Simulation summary

compound & symmetry & case & theory & remark & theoretical band gap [eV] \\
\hline
Sn$_{4}$Se$_{3}$SC$_{4}$N$_{4}$F$_{4}$ & Pm, #6 & under biaxial strain of -0.75% in the (001) plane & evGW0@r²SCAN & - & 4.24 \\
CsAg$_{3}$F$_{6}$ & Cmmm, #65 & - & DFT-LDA & - & 0.00 \\
Pd3WSe5 & R3 & - & M06-SX & - & 0.00 \\
MnCo4Al2Cd & Pmmm & - & HSE & doubtful: the cell isn't fully relaxed & 0.00 \\